Within r2SCAN, Sr8Zn2Ga in C2/m is found to have a log-log slope of magnetic moment versus volume of 0.92 and a bulk modulus of 17.0 GPa.